Calculated properties

r2SCAN+U run on FeF₄ in C2/c, No. 15 finished: B0 = 23 GPa